Si–Si bond oxidation by H2O2 in the presence of HF in water (SiH(OH)2-SiH3 cluster model of Si), 1 mol dm⁻³ preassociated etchant, 3 further water molecules treated explicitly, oxidation in more than one elementary step by ωB97M-V/SMD//B3LYP-D4 (remark: this method missed its lab check; the change with temperature is unreliable) → Gibbs energy of activation at 80 °C taken as the largest increase from the reactants or any preceding minimum 102.5 kJ/mol, log10 of the pseudo-first-order Eyring rate constant per bond in s⁻¹ at 80 °C and 1 mol/L preassociated etchant -2.3
β-Si3N4(0001) with 6.0 NH2 and 6.0 NH per nm², band of the C-C stretch of CH3 bonded to C (mixed with the rock of CH3 bonded to C; skeletal bend at C bonded to three C and N; the highest in wavenumber of 3 such; 4 modes per cell) at the reacting site after the step N-H* + Mo(NtBu)2(NMe2)2 → N-Mo(NtBu)2(NMe2)* + HNMe2, 1.5 nm² cell by r2SCAN+rVV10 (remark: the product may have lower forms) → average bond length for the stretching mode 1.533 Å, axial component of the bond's Cartesian interatomic force constant 15.9 eV/Å², assigned motion's contribution to the vibrational band 52 %
near-interfacial C_i defect in an a-Al2O3/a-InGaZn4O7 stack, depth 1.8 Å in amorphous InGaZn4O7 measured from interface 1, bonds to 3 O in the +4 charge state and to 1 O and 2 Zn in the 0 state by HSE06 (remark: one site in one model; its depth differs with its charge) → total spin magnetic moment (q = +2) 0.00 Bohr magnetons, shortest bond length of the C atom, to O, charge state +2 1.257 Å, Q(C) from IAO analysis, charge state +2 0.12 e
NbSi2 [P6222], interstitial titanium atom (Ti_i) by optB86b-vdW on r2SCAN geometries (remark: not checked against measurements) → solution energy of Ti relative to bulk Ti 3.68 eV
amorphous indium gallium oxide with an atomic In:Ga ratio of 1:5, Ga atom (bonded to 5 O at 1.82 to 2.11 Å), melt-quench model no. 5, without defects by HSE06 on r2SCAN geometries (remark: such values missed their lab check; a learned potential made the glass; the sign means little, as η is near 1) → ⁷¹Ga quadrupole coupling C_Q (eQV_zz/h) -20.6 MHz
(-111)-oriented monoclinic HfO2 after surface hydroxylation (2.3 × 10¹⁴ terminal and 2.3 × 10¹⁴ bridging OH groups/cm²), C atom (bonded to 3 H and Si; C-Si 1.85 Å) of intact adsorbed SiMe2Cl2, coverage = 0.76/nm2 by r2SCAN+rVV10 (remark: partly dissociated, with a bond stretched by over 18%; at best metastable, as a reacted form is lower) → carbon–hydrogen bond length 1.09 Å, vertical position with respect to the top non-H surface atom prior to adsorption 3.0 Å
Mg-for-Ru substitution in amorphous Ru50Zr50, mean value over the sites sampled by RPBE on r2SCAN geometries (remark: the same calculation in r2SCAN missed its lab check; a learned potential made the glass; some hops end in hardly any well; some hops differ from the host atom's; sites were chosen for an easy hop of the host's atom) → excess activation energy of vacancy-mediated hopping over Ru's own (hop barrier difference less vacancy binding) -0.23 eV
insertion reaction SnCl2 + SiF2 → Sn(SiClF2)Cl in the gas phase by collision theory for hard spheres 5 Å across (remark: not checked against measurements; no saddle was found, and the real rate may be far lower; may be far slower at low pressure) → log10 of an upper bound on the high-pressure-limit rate coefficient in cm³ molecule⁻¹ s⁻¹ at 100 °C -9.5, log10 of an upper bound on the high-pressure-limit rate coefficient in cm³ molecule⁻¹ s⁻¹ at 200 °C -9.4, log10 of an upper bound on the high-pressure-limit rate coefficient in cm³ molecule⁻¹ s⁻¹ at 300 °C -9.4, log10 of an upper bound on the high-pressure-limit rate coefficient in cm³ molecule⁻¹ s⁻¹ at 400 °C -9.4
dissociation step *HCOOH → *HCO + *OH on I/Mo(110) with 5.3 I atoms per nm² already on the surface, surface cell area 1.12 nm² by rev-vdW-DF2 (remark: not checked against measurements; the layer rearranges into a higher form than its reference, and a lower one may exist) → surface reaction energy ΔE, each adsorbate in its own cell -1.24 eV
N at a subsurface interstitial site of Al-terminated NiAl(100), weakest-bound of 7 N_ads per cell (10.6 nm⁻²) taken to its lowest-energy N_sub site ≤ 2.15 Å deep, the rest remaining N_ads by RPBE on rescaled rev-vdW-DF2 geometries (remark: the same calculation in rev-vdW-DF2 missed its lab check on pure metals; metastable, as a structure with another adatom moved lies lower) → relative energy (on-surface nitrogen taken as zero) 2.90 eV
noncrystalline SiO2 surface with 4.1 OH per 100 Å², etch step (*O)3SiF + CF4(g) → (*O)2SiF2 + *OCF3 (CF4 breaking the Si-O back bond), central Si with r(Si–F) = 1.58 Å and r(Si–O) = 1.60, 1.61, 1.63 Å before reaction, scissile bond 1.63 Å, A_cell = 1.45 nm² by rev-vdW-DF2//r2SCAN+rVV10 (remark: not checked against measurements; one patch of a glass that a learned potential made; one site of one small amorphous model; the reference surface relaxed to a lower form; the surface is metastable, as it has a lower form) → E_ads of the reactant (negative if bound) -0.28 eV, ΔE_rxn from isolated reactants to product -1.40 eV
alpha-Al2O3 [R-3c], Cl on O's site next to Hf on Al's site, charge +1, spin 1/2, about C1 symmetry, nucleus: Al with 5 O at 1.77 to 2.04 Å and 1 Cl at 2.13 Å, 4.06 Å from the atom with the most spin by HSE06 (remark: the isotropic part lacks core polarization) → smallest-magnitude principal component of A(²⁷Al) 44.4 MHz, intermediate-magnitude principal value of the ²⁷Al hyperfine tensor 44.6 MHz, ²⁷Al principal hyperfine constant Aii (largest in magnitude) 51.5 MHz